Formula  Space group  Method  AFM–PM transition temperature TN [K]  TMF [K]  Paramagnetic Curie temperature θp [K]  Magnon bandwidth W [meV]  Maximum magnon velocity [km/s]
FrRhF6  R-3  r²SCAN  6.1  8.6  -8.8  2.3  1.1